DFT results

Within DFT (PBEsol), a (11-20)-oriented slab of Cu2AuLa (~9 Å thick, indexed on the ordered crystal's axes, outermost Au replaced by Zn) is found to have a work function φ of 3.73 eV.
A (110)-oriented slab of VCo (≈10-Å-thick layer) was studied in DFT (PBEsol), where its work function φ equals 4.63 eV.
the CoZr3Ge2(001) surface (No. 62) (15.6 Å thin film) was studied in DFT-LDA, where its work function φ equals 4.24 eV.
Within PBEsol+U+SOC, Fe substituting for Pt in a sheet of PtS2 (25% Fe) (remark: doubtful) is found to have a work function φ of 5.61 eV.
A two-dimensional crystal of ReMoS3Te (No. 6) (2-layer stack) was studied in rVV10 (remark: doubtful), where its work function φ equals 4.03 eV.
Within r2SCAN meta-GGA, the Ni4Cr(110) surface (No. 87) (3.9 Å thin film) is found to have a work function φ of 4.64 eV.
Within HSE06 hybrid DFT, the Ir3Hf2Mg(110) surface (No. 123) (4.4 Å thin film) is found to have a work function φ of 4.13 eV.
The (11-20) surface of La2Y3 (R-3m) (7.2 Å film) was studied in r2SCAN meta-GGA, where its work function φ equals 2.89 eV.
The (110) surface of NbV4Pt5 (P4/mmm) (7.6 Å film) was studied in HSE06 hybrid DFT, where its work function φ equals 4.73 eV.
the FeTi4(100) surface (No. 87) (7.1 Å thin film) was studied in HSE06 hybrid DFT, where its work function φ equals 3.51 eV.
the Ni5Sc4Sr(110) surface (No. 123) (9.0 Å thin film) was studied in WC, where its work function φ equals 2.46 eV.
The (010) surface of Ca4AuAgN2 (Amm2) (8.8 Å film) was studied in DFT-LDA, where its work function φ equals 2.47 eV.